Relaxed structures from a DFT study of an ordered monolayer of the carboxylic acid C12H25NO2 (R-COOH → RCOO* + ½ H2, R = 11-aminoundecyl) on bare Ru(0001)

They can include metastable forms, forms that only their symmetry keeps from distorting, and reference structures, such as a clean host or a free molecule. Many lattices were held, and may come from another functional. Learned potentials proposed many of the starting structures, and made any amorphous part.

A slab (12 C, 24 H, 1 N, 2 O and 12 Ru atoms), relaxed in rev-vdW-DF2 with the first 6 atoms held:
51
Lattice="-4.0455 -2.3357 0 0 -4.6713 0 0 0 42" pbc="T T F"
Ru -2.697 -3.114 1
Ru 0 -3.114 1
Ru -1.349 -0.779 1
Ru -1.349 -3.893 3.126
Ru -2.697 -1.557 3.126
Ru 0 -1.557 3.126
Ru -4.043 -5.453 5.274
Ru -2.692 -3.118 5.28
Ru -1.344 -0.779 5.274
Ru -1.354 -3.89 7.3
Ru -2.702 -1.568 7.346
Ru -4.039 -3.884 7.353
O -2.844 -1.714 9.428
O -3.99 -3.672 9.45
C -3.528 -2.623 10.012
H -0.742 -4.071 11.424
C -3.873 -2.363 11.459
H -3.086 -6.392 11.886
H -0.847 -1.884 11.861
C -0.08 -1.248 12.335
H -3.207 -4.195 12.391
H -1.449 -4.909 13.666
C -0.513 -0.827 13.738
H -3.805 -2.468 14.157
H -1.496 -2.665 14.339
C -0.722 -1.974 14.723
H -3.837 -4.905 14.797
H -2.048 -5.551 16.037
C -1.116 -1.474 16.113
H -0.342 -0.768 16.472
H -2.103 -3.268 16.83
H -0.382 -3.183 17.218
C -1.305 -2.573 17.156
H -2.564 -6.085 18.482
C -1.637 -2.018 18.54
H -0.84 -1.313 18.847
H -2.614 -3.783 19.33
C -1.798 -3.091 19.615
H -0.879 -3.708 19.654
C -2.078 -2.516 21.004
H -3.007 -1.914 20.971
H -1.27 -1.808 21.274
H -2.985 -4.309 21.812
H -1.253 -4.166 22.141
C -2.193 -3.585 22.088
H -3.473 -2.492 23.443
C -2.492 -3.016 23.47
H -1.735 -2.254 23.73
H -3.142 -4.791 24.289
N -2.433 -4.077 24.487
H -2.664 -3.697 25.408

A slab (12 C, 24 H, 1 N, 2 O and 12 Ru atoms), relaxed in rev-vdW-DF2 with the first 6 atoms held:
51
Lattice="-4.0455 -2.3357 0 0 -4.6713 0 0 0 42" pbc="T T F"
Ru -2.697 -3.114 1
Ru 0 -3.114 1
Ru -1.349 -0.779 1
Ru -1.349 -3.893 3.126
Ru -2.697 -1.557 3.126
Ru 0 -1.557 3.126
Ru -4.043 -5.45 5.28
Ru -2.695 -3.115 5.274
Ru -1.344 -0.78 5.274
Ru -2.703 -6.231 7.349
Ru -4.043 -3.907 7.3
Ru -1.338 -3.898 7.349
O -2.908 -6.337 9.439
O -1.132 -4.007 9.44
C -4.042 -6.527 9.999
C -4.039 -2.388 11.414
H -3.141 -3.021 11.518
H -0.884 -0.694 11.522
H -3.161 -5.321 12.379
H -0.888 -3.006 12.401
C -4.038 -5.983 12.507
C -4.012 -6.627 13.893
H -0.843 -4.963 13.995
H -3.123 -2.614 13.966
H -3.127 -4.967 14.972
H -0.849 -2.653 15.007
C -4.001 -5.642 15.061
C -3.964 -6.348 16.416
H -0.786 -4.699 16.492
H -3.067 -2.326 16.464
C -3.964 -5.403 17.617
H -3.094 -4.72 17.552
H -0.816 -2.418 17.577
C -3.932 -6.143 18.954
H -0.751 -4.499 19.01
H -3.031 -2.117 18.993
H -3.076 -4.534 20.126
H -0.797 -2.236 20.135
C -3.944 -5.22 20.172
C -3.922 -5.978 21.5
H -0.727 -4.351 21.531
H -3.008 -1.931 21.547
C -3.983 -5.059 22.719
H -3.144 -4.335 22.68
H -0.865 -2.12 22.69
C -3.931 -5.81 24.046
H -2.967 -6.36 24.114
H -0.688 -4.234 24.076
H -3.39 -4.187 25.192
N -0.101 -2.544 25.166
H -0.057 -3.046 26.057

A slab (12 C, 24 H, 1 N, 2 O and 12 Ru atoms), relaxed in rev-vdW-DF2 with the first 6 atoms held:
51
Lattice="-4.0455 -2.3357 0 0 -4.6713 0 0 0 42" pbc="T T F"
Ru -2.697 -3.114 1
Ru 0 -3.114 1
Ru -1.349 -0.779 1
Ru -1.349 -3.893 3.126
Ru -2.697 -1.557 3.126
Ru 0 -1.557 3.126
Ru -4.045 -5.449 5.274
Ru -2.694 -3.117 5.279
Ru -1.344 -0.781 5.274
Ru -4.041 -3.892 7.3
Ru -2.69 -1.564 7.341
Ru -1.352 -3.888 7.356
O -2.635 -1.756 9.419
O -1.511 -3.729 9.462
C -2.12 -2.757 10.024
C -2.265 -2.751 11.526
H -3.259 -2.33 11.742
H -1.112 -0.938 11.667
H -2.234 -3.785 11.904
H -0.224 -2.387 12.171
C -1.208 -1.888 12.223
H -2.6 -5.791 13.672
C -1.608 -1.613 13.672
H -0.464 -4.469 13.938
H -1.756 -2.573 14.201
H -3.702 -3.585 14.54
C -0.641 -0.75 14.473
H -2.161 -4.633 15.785
C -1.172 -5.124 15.875
H -0.063 -3.299 16.221
H -1.363 -1.409 16.399
C -0.269 -4.254 16.741
H -3.332 -2.412 16.867
H -1.864 -3.482 17.973
C -0.88 -3.97 18.113
H -3.851 -4.475 18.535
H -1.095 -4.931 18.618
C -0.023 -3.104 19.031
H -3.087 -5.926 19.185
H -1.657 -2.349 20.222
C -0.68 -2.843 20.385
H -3.65 -3.36 20.844
H -0.914 -3.811 20.869
C -3.887 -4.324 21.332
H -2.914 -4.814 21.521
H -1.521 -1.241 22.447
C -0.54 -1.707 22.667
H -3.423 -2.399 23.119
H -0.765 -2.655 23.185
N -3.87 -3.179 23.606
H -3.127 -3.689 24.091

A slab (24 C, 48 H, 2 N, 4 O and 28 Ru atoms), relaxed in rev-vdW-DF2 with the first 14 atoms held:
106
Lattice="-9.4395 2.3357 0 0 -4.6713 0 0 0 42" pbc="T T F"
Ru -5.394 -3.114 1
Ru -2.697 -3.114 1
Ru 0 -3.114 1
Ru -6.742 -0.779 1
Ru -4.045 -0.779 1
Ru -1.349 -0.779 1
Ru -8.091 1.557 1
Ru -1.349 -3.893 3.126
Ru -8.091 -1.557 3.126
Ru -5.394 -1.557 3.126
Ru -2.697 -1.557 3.126
Ru 0 -1.557 3.126
Ru -6.742 0.779 3.126
Ru -4.045 0.779 3.126
Ru -5.391 -3.114 5.269
Ru -2.69 -3.119 5.278
Ru -0.001 -3.123 5.273
Ru -6.741 -0.785 5.277
Ru -4.041 -0.788 5.274
Ru -1.347 -0.779 5.273
Ru -8.092 1.55 5.271
Ru -1.319 -3.905 7.314
Ru -5.4 -1.567 7.305
Ru -0.036 -1.554 7.302
Ru -6.746 0.768 7.328
Ru -4.033 0.772 7.332
Ru -2.69 -1.589 7.386
Ru -8.1 -1.546 7.383
O -6.847 0.689 9.388
O -3.987 0.878 9.395
O -2.82 -1.852 9.51
O -8.09 -1.206 9.503
C -3.427 -2.844 10.042
C -7.615 -0.129 10.004
H -9.086 0.729 11.196
H -2.332 -0.162 11.364
C -8.068 0.322 11.371
C -3.461 -2.995 11.544
H -7.435 1.173 11.662
H -4.439 -3.435 11.804
H -1.363 -3.441 11.866
C -2.338 -3.94 12.014
H -3.376 -2.01 12.03
H -8.62 -1.635 12.083
H -6.133 -1.624 12.259
C -8.109 -0.735 12.465
C -6.74 -1.111 13.032
H -1.381 -1.526 13.344
H -8.732 -0.348 13.292
H -6.184 -0.189 13.296
C -2.505 0.319 13.479
H -3.492 -0.171 13.605
H -0.424 -0.136 13.862
C -1.41 -0.622 13.983
H -7.423 1.752 14.005
H -2.534 -3.45 14.12
H -4.913 -2.885 14.29
C -6.888 -1.988 14.276
C -5.587 -2.35 14.986
H -7.55 -1.465 14.995
H -0.43 -2.862 15.339
H -5.054 -1.423 15.279
C -1.586 -1.035 15.446
H -2.563 -1.542 15.574
H -8.933 0.895 15.813
H -6.37 0.536 15.915
C -0.469 -1.945 15.958
H -1.631 -0.127 16.078
C -5.841 -3.211 16.223
H -3.872 0.567 16.331
H -6.54 -2.678 16.897
C -4.585 1.082 17.003
H -4.072 -2.67 17.346
H -8.868 -1.809 17.295
C -0.614 -2.34 17.429
H -1.58 -2.86 17.579
H -5.396 -0.733 17.845
H -7.949 -0.372 17.758
C -8.912 -0.894 17.92
H -0.659 -1.426 18.052
C -4.895 0.188 18.203
H -2.934 -0.715 18.387
H -5.629 0.692 18.86
C -3.67 -0.197 19.031
H -7.823 1.574 19.238
C -9.021 -1.293 19.392
H -3.171 0.719 19.399
H -0.54 -4.159 19.562
H -6.909 -1.635 19.66
C -7.857 -2.174 19.845
H -4.539 -2.003 19.854
H -9.053 -0.381 20.018
C -4.038 -1.086 20.218
H -2.146 -2.105 20.473
H -4.775 -0.552 20.849
C -2.846 -1.495 21.073
C -7.92 -2.556 21.32
H -2.293 -0.583 21.384
H -8.863 1.573 21.518
H -5.903 -2.972 21.569
N -6.805 1.222 21.674
H -7.949 -1.621 21.921
N -3.299 -2.319 22.209
H -2.498 -2.689 22.728
H -6.866 0.945 22.657
H -3.824 -1.736 22.867

A slab (24 C, 48 H, 2 N, 4 O and 28 Ru atoms), relaxed in rev-vdW-DF2 with the first 14 atoms held:
106
Lattice="-5.394 -4.6713 0 1.3485 -7.007 0 0 0 42" pbc="T T F"
Ru -4.045 -10.121 1
Ru -2.697 -7.786 1
Ru 0 -7.786 1
Ru -4.045 -5.45 1
Ru -1.348 -5.45 1
Ru -2.697 -3.114 1
Ru 0 -3.114 1
Ru -4.045 -8.564 3.126
Ru -1.348 -8.564 3.126
Ru -2.697 -6.228 3.126
Ru 0 -6.228 3.126
Ru -4.045 -3.893 3.126
Ru -1.348 -3.893 3.126
Ru 0 -1.557 3.126
Ru -4.045 -10.115 5.286
Ru -2.703 -7.784 5.296
Ru -0.002 -7.781 5.273
Ru -1.345 -5.455 5.262
Ru -4.037 -5.448 5.274
Ru -2.696 -3.114 5.261
Ru 0.008 -3.128 5.269
Ru -1.328 -8.59 7.332
Ru 0.03 -6.242 7.319
Ru -4.087 -3.911 7.313
Ru -1.354 -3.898 7.334
Ru 0.004 -1.509 7.293
Ru -4.044 -8.548 7.402
Ru -2.7 -6.224 7.358
O -1.164 -8.781 9.389
O -2.786 -6.319 9.444
O -1.439 -3.771 9.398
O -3.953 -8.258 9.523
C -1.892 -2.73 9.973
C -3.338 -7.283 10.077
H -0.129 -1.014 11.144
H -0.42 -7.407 11.267
C -1.635 -2.546 11.438
C -3.25 -7.253 11.601
H -1.761 -5.694 11.744
C -1.079 -1.146 11.696
H -0.95 -3.338 11.777
H -2.587 -8.089 11.889
H -3.41 -5.116 11.859
H -4.242 -7.522 12.003
H -2.586 -2.682 11.984
C -2.742 -5.931 12.192
H -3.508 -10.939 12.934
H 0.205 -5.752 13.022
C -0.876 -0.88 13.176
C 0.931 -6.463 13.459
H -0.152 -1.602 13.598
H -0.476 -8.082 13.714
C -2.638 -5.915 13.729
H -1.203 -4.296 13.84
H -2.881 -3.776 13.922
H -1.937 -6.702 14.063
H -3.613 -6.182 14.177
C -2.183 -4.555 14.281
H -2.899 -9.225 14.77
H -4.586 -8.722 14.842
C 1.091 -6.192 14.948
C -3.863 -9.44 15.272
H -4.926 -4.574 15.375
H 0.134 -6.407 15.46
C -2.078 -4.441 15.807
H -0.67 -2.795 15.786
H -2.354 -2.295 15.858
H -1.365 -5.193 16.193
H -3.05 -4.69 16.272
C -1.641 -3.04 16.257
H -2.329 -7.558 16.655
H -4.018 -7.061 16.727
C -3.729 -9.204 16.773
C -3.296 -7.789 17.144
H -3.009 -9.931 17.193
H 0.7 -4.762 17.262
H -0.463 -7.708 17.727
H -0.124 -1.193 17.667
C -1.52 -2.846 17.773
H -0.791 -3.57 18.184
C -1.091 -1.425 18.152
H -2.481 -3.085 18.266
H -1.782 -5.933 18.599
H -3.474 -5.442 18.645
C -3.175 -7.591 18.654
H -2.448 -8.321 19.055
H -4.135 -7.847 19.137
C -2.759 -6.177 19.056
H -3.576 -11.237 19.512
H 0.139 -6.031 19.51
C -0.965 -1.177 19.658
C 0.832 -6.756 19.974
H -0.249 -1.9 20.094
H -0.585 -8.394 20.15
C -2.672 -5.997 20.568
H -1.369 -4.395 20.59
N -2.314 -4.613 20.926
H -1.967 -6.753 20.975
H -3.653 -6.222 21.018
H -3.006 -9.677 21.264
C 0.943 -6.435 21.461
N -3.964 -9.728 21.631
H -0.048 -6.511 21.941
H -5.152 -4.859 21.949
H -2.27 -4.516 21.944
H -3.911 -9.483 22.623

A slab (24 C, 48 H, 2 N, 4 O and 28 Ru atoms), relaxed in rev-vdW-DF2 with the first 14 atoms held:
106
Lattice="-9.4395 2.3357 0 0 -4.6713 0 0 0 42" pbc="T T F"
Ru -5.394 -3.114 1
Ru -2.697 -3.114 1
Ru 0 -3.114 1
Ru -6.742 -0.779 1
Ru -4.045 -0.779 1
Ru -1.349 -0.779 1
Ru -8.091 1.557 1
Ru -1.349 -3.893 3.126
Ru -8.091 -1.557 3.126
Ru -5.394 -1.557 3.126
Ru -2.697 -1.557 3.126
Ru 0 -1.557 3.126
Ru -6.742 0.779 3.126
Ru -4.045 0.779 3.126
Ru -5.39 -3.109 5.279
Ru -2.699 -3.107 5.265
Ru -9.435 -0.775 5.267
Ru -6.741 -0.774 5.28
Ru -4.046 -0.78 5.284
Ru -1.349 -0.787 5.278
Ru -8.087 1.563 5.273
Ru -1.342 -3.877 7.288
Ru -8.112 -1.56 7.306
Ru -4.017 0.805 7.306
Ru -0.008 -1.553 7.355
Ru -5.392 -1.546 7.368
Ru -2.686 -1.537 7.376
Ru -6.741 0.771 7.353
O -0.191 -1.407 9.444
O -2.441 -1.108 9.446
O -6.689 0.565 9.432
O -5.529 -1.383 9.459
C -1.283 -1.002 9.978
C -6.121 -0.407 10.036
H -0.449 -4.094 11.065
H -2.98 -3.809 11.159
C -1.14 -0.263 11.286
C -6.124 -0.384 11.55
H -7.496 1.268 11.671
H -5.211 0.166 11.845
H -5.996 -1.419 11.911
C -2.429 0.26 11.904
H -0.588 -0.91 11.989
H -8.25 -0.3 11.957
H -3.083 -0.593 12.164
C -7.343 0.297 12.174
H -1.522 -2.698 12.852
C -2.136 -3.571 13.146
H -4.034 -2.525 13.178
C -7.189 0.505 13.682
H -1.511 -4.153 13.849
H -8.491 -2.446 13.753
C -3.383 -3.085 13.88
H -6.251 1.061 13.872
H -7.073 -0.472 14.192
H -9.288 0.705 14.192
H -3.972 0.711 14.216
C -8.348 1.278 14.311
H -2.498 -1.309 14.74
C -3.05 -2.205 15.084
H -4.982 -1.236 15.223
H -2.354 -2.75 15.751
H -9.386 -1.302 15.789
C -8.138 1.604 15.79
H -7.18 -2.526 15.911
C -4.273 -1.769 15.888
H -4.812 -2.666 16.25
H -0.783 -0.437 16.305
C -9.264 -2.225 16.391
H -8.033 0.665 16.368
H -3.4 0.03 16.716
C -3.924 -0.876 17.078
H -5.868 0.06 17.253
H -3.2 -1.403 17.73
H -0.852 -2.422 17.829
C -9.027 -1.843 17.852
H -8.068 -1.295 17.935
C -5.142 -0.465 17.904
H -5.662 -1.374 18.265
H -1.661 -3.89 18.396
C -0.708 -3.329 18.449
H -8.904 1.911 18.458
H -4.284 -3.335 18.742
C -4.799 0.424 19.1
H -6.748 1.367 19.277
H -4.073 -0.098 19.754
C -0.441 -2.916 19.897
H -1.807 -1.226 19.907
H -8.955 0.023 19.938
C -6.031 0.817 19.916
H -6.555 -0.1 20.253
H -0.238 -3.817 20.505
H -2.509 -2.748 20.498
C -1.594 -2.126 20.514
H -5.203 -2.067 20.806
C -5.7 -2.999 21.134
N -6.935 -2.626 21.846
H -4.968 1.125 21.767
C -1.318 -1.696 21.949
H -0.453 -1.008 21.967
H -7.449 1.201 22.115
H -1.038 -2.594 22.542
N -2.475 -0.971 22.502
H -3.279 -1.604 22.557
H -6.721 -2.125 22.712
H -2.283 -0.658 23.456

A slab (12 C, 24 H, 1 N, 2 O and 16 Ru atoms), relaxed in rev-vdW-DF2 with the first 8 atoms held:
55
Lattice="-5.394 0 0 0 -4.6713 0 0 0 42" pbc="T T F"
Ru -2.697 -3.114 1
Ru 0 -3.114 1
Ru -4.045 -0.779 1
Ru -1.349 -0.779 1
Ru -4.045 -3.893 3.126
Ru -1.349 -3.893 3.126
Ru -2.697 -1.557 3.126
Ru 0 -1.557 3.126
Ru -2.695 -3.116 5.263
Ru -0.002 -3.13 5.269
Ru -4.044 -0.791 5.265
Ru -1.348 -0.792 5.27
Ru -4.011 -3.897 7.301
Ru -2.724 -1.573 7.308
Ru -1.354 -3.925 7.355
Ru -5.385 -1.563 7.365
O -1.281 -4.108 9.434
O -0.055 -1.349 9.466
C -0.629 -0.36 10.038
H -4.309 -3.413 11.161
C -0.483 -0.207 11.529
H -3.718 -0.302 11.762
C -4.524 -4.226 11.881
H -1.304 -4.236 11.88
H -0.569 -1.194 12.013
H -2.769 -2.445 12.972
C -4.532 -3.655 13.3
H -5.285 -2.845 13.352
H -2.461 -3.954 13.848
C -3.177 -3.115 13.755
H -4.878 -4.428 14.014
H -1.385 -1.286 14.771
H -3.912 -1.483 14.97
C -3.239 -2.355 15.08
C -1.871 -1.882 15.57
H -1.215 -2.76 15.732
H -3.705 -2.997 15.854
H -0.058 -0.013 16.526
H -2.572 -0.162 16.678
C -1.931 -1.048 16.85
C -0.554 -0.591 17.332
H -5.306 -1.476 17.505
H -2.426 -1.627 17.654
H -4.146 -3.338 18.242
H -1.252 -3.535 18.435
C -0.599 -4.413 18.602
C -4.608 -3.942 19.046
H -3.947 -0.146 19.2
H -1.078 -0.33 19.41
H -5.33 -2.256 20.191
C -4.637 -3.107 20.32
N -3.3 -2.561 20.61
H -2.614 -3.32 20.656
H -5.047 -3.731 21.147
H -3.287 -2.094 21.521

A slab (12 C, 24 H, 1 N, 2 O and 16 Ru atoms), relaxed in rev-vdW-DF2 with the first 8 atoms held:
55
Lattice="2.697 4.6713 0 -2.697 4.6713 0 0 0 42" pbc="T T F"
Ru 0 1.557 1
Ru -1.348 3.893 1
Ru 1.348 3.893 1
Ru 0 6.228 1
Ru 0 3.114 3.126
Ru -1.349 5.45 3.126
Ru 1.348 5.45 3.126
Ru 0 7.786 3.126
Ru 0.002 1.558 5.276
Ru -1.342 3.889 5.265
Ru 1.357 3.887 5.286
Ru 0.007 6.225 5.264
Ru -1.363 5.46 7.296
Ru 0.01 7.779 7.308
Ru 0.017 3.123 7.365
Ru 1.352 5.432 7.356
O 1.15 5.328 9.443
O 0.004 3.369 9.463
C 0.415 4.45 10.013
H 0.103 6.877 11.167
H -1.185 4.659 11.353
C -0.082 4.745 11.411
C 0.309 6.121 11.946
H 0.239 3.928 12.085
H 1.401 6.165 12.12
H -1.54 6.446 13.011
H -0.211 8.616 12.979
C -0.452 6.479 13.222
C -0.089 7.857 13.777
H -1.71 3.204 14.045
H -0.276 5.712 14.001
H 0.7 3.593 14.711
H 2.078 5.722 14.761
C 1.773 3.591 14.991
C 2.15 4.958 15.561
H -0.824 7.494 15.782
H -2.179 4.946 15.868
H 0.221 5.414 16.428
H -1.055 2.835 16.539
C 1.283 5.382 16.746
C -1.022 2.065 17.334
H 1.334 4.609 17.537
H 0.037 2.026 17.663
H -0.258 7.235 18.161
H -1.503 4.623 18.301
C 0.795 7.175 18.505
C -1.482 3.849 19.094
H 0.809 6.402 19.296
H -0.432 3.8 19.441
H 1.976 4.331 19.925
H 0.73 1.65 20.086
C -2.355 4.303 20.259
N -1.874 5.584 20.792
H 0.393 8.226 21.069
H 0.263 1.207 21.596

A slab (12 C, 24 H, 1 N, 2 O and 16 Ru atoms), relaxed in rev-vdW-DF2 with the first 8 atoms held:
55
Lattice="-5.394 0 0 0 -4.6713 0 0 0 42" pbc="T T F"
Ru -2.697 -3.114 1
Ru 0 -3.114 1
Ru -4.045 -0.779 1
Ru -1.349 -0.779 1
Ru -4.045 -3.893 3.126
Ru -1.349 -3.893 3.126
Ru -2.697 -1.557 3.126
Ru 0 -1.557 3.126
Ru -5.393 -3.128 5.27
Ru -2.696 -3.126 5.265
Ru -4.046 -0.793 5.269
Ru -1.347 -0.781 5.262
Ru -1.379 -3.909 7.307
Ru -2.664 -1.562 7.301
Ru -0.004 -1.588 7.349
Ru -4.038 -3.899 7.371
O -5.33 -1.772 9.422
O -4.147 -3.706 9.478
C -4.736 -2.722 10.04
H -1.155 -1.482 11.447
C -4.724 -2.621 11.549
H -3.985 -1.832 11.791
H -4.347 -3.565 11.973
H -1.368 -3.106 12.123
C -0.698 -2.225 12.125
H -2.467 -0.542 13.288
C -0.615 -1.623 13.527
H -5.33 -0.747 13.498
C -1.98 -1.179 14.055
H -0.153 -2.34 14.233
H -2.636 -2.063 14.178
H -3.784 -4.035 15.068
H -1.26 -4.188 15.235
C -1.913 -0.401 15.369
C -3.284 -4.618 15.868
H -3.927 -0.833 16.039
H -1.423 -1.022 16.145
H -5.102 -2.743 16.803
H -2.589 -2.887 16.965
C -3.228 -3.774 17.141
C -4.608 -3.316 17.614
H -5.251 -4.199 17.79
H -2.735 -4.345 17.951
H -1.019 -1.383 18.508
H -3.915 -1.58 18.708
C -4.568 -2.457 18.879
C -0.561 -1.984 19.316
H -1.222 -2.859 19.472
H -4.091 -3.041 19.693
H -5.237 -0.293 20.458
C -0.538 -1.143 20.587
H -2.561 -1.356 20.919
N -1.876 -0.596 20.867
H -0.133 -1.764 21.418
H -1.894 -0.117 21.771
